Ni1 O3 V1 [C2/m, No. 12] by DFT-r2SCAN -> crystallographic density D$_x$ 5.29 g cm⁻³, cohesive energy per atom 5.58 eV/atom
O3 Pb1 Rb2 [Pnma, No. 62] by DFT-r2SCAN -> crystallographic density D$_x$ 5.79 g cm⁻³, ΔE vs. competing phases -44 meV atom⁻¹, cohesive energy per atom 3.49 eV/atom [measured: density 5.69 g/cm³ (directly measured, not X-ray density)]
MgWTe2Cl2 [P3m1] by r²SCAN+rVV10 -> crystallographic density D$_x$ 6.07 g cm⁻³, ΔE vs. competing phases 28 meV atom⁻¹, cohesive energy per atom 4.09 eV/atom
As2 Eu1 O4 [C2/m, No. 12] by DFT-r2SCAN -> crystallographic density D$_x$ 4.64 g cm⁻³, cohesive energy per atom 4.64 eV/atom
Cl2 O2 Sr2 Zn1 [I4/mmm, No. 139] by DFT-r2SCAN -> crystallographic density D$_x$ 4.52 g cm⁻³, ΔE vs. competing phases 11 meV atom⁻¹, cohesive energy per atom 4.47 eV/atom
As3 S5 Sb1 Te1 [P2$_1$, No. 4] by r²SCAN+rVV10 -> crystallographic density D$_x$ 4.08 g cm⁻³, ΔE vs. competing phases 31 meV atom⁻¹, cohesive energy per atom 3.14 eV/atom
O13 U5 [Pmmm, No. 47] by r²SCAN+U -> crystallographic density D$_x$ 7.19 g cm⁻³, ΔE vs. competing phases 73 meV atom⁻¹ [measured: O13 U5 (orthorhombic): density 8.38 g/cm³]
S4 Si1 Sn1 [I$\bar{4}$, No. 82] by r²SCAN+rVV10 -> crystallographic density D$_x$ 3.11 g cm⁻³, cohesive energy per atom 4.03 eV/atom
Sr3NiIrO6 [R-3c] by DFT-r2SCAN -> crystallographic density D$_x$ 6.87 g cm⁻³, ΔE vs. competing phases 10 meV atom⁻¹, cohesive energy per atom 5.26 eV/atom
CuMnCrO4 [P2/m] by r²SCAN+U -> crystallographic density D$_x$ 4.64 g cm⁻³
ruthenarsenite (ruthenium arsenide) by DFT-PBE -> crystallographic density D$_x$ 9.45 g cm⁻³, ΔE vs. competing phases 49 meV atom⁻¹, cohesive energy per atom 5.10 eV/atom, DOS at E$_F$ 0.71 per eV per atom
As1 Mn4 Rb1 Se3 [Amm2, No. 38] by DFT-r2SCAN -> crystallographic density D$_x$ 3.97 g cm⁻³, ΔE vs. competing phases 10 meV atom⁻¹, cohesive energy per atom 3.60 eV/atom
FeSi-type AuBe by DFT-r2SCAN -> crystallographic density D$_x$ 13.29 g cm⁻³, ΔE vs. competing phases -13 meV atom⁻¹, cohesive energy per atom 3.74 eV/atom, DOS at E$_F$ 0.27 per eV per atom
C4 Sc3 Zn1 [Immm, No. 71] by DFT-r2SCAN -> crystallographic density D$_x$ 4.41 g cm⁻³, ΔE vs. competing phases 46 meV atom⁻¹, cohesive energy per atom 5.95 eV/atom, DOS at E$_F$ 0.23 per eV per atom
Fe1 Ir6 Mn3 [I4/mmm, No. 139] by DFT-r2SCAN -> crystallographic density D$_x$ 16.70 g cm⁻³, ΔE vs. competing phases 27 meV atom⁻¹, cohesive energy per atom 6.01 eV/atom, DOS at E$_F$ 0.68 per eV per atom
N1 Sb1 Th1 [P4/nmm, No. 129] by DFT-r2SCAN -> crystallographic density D$_x$ 8.61 g cm⁻³, ΔE vs. competing phases -8 meV atom⁻¹, cohesive energy per atom 5.90 eV/atom, DOS at E$_F$ 0.18 per eV per atom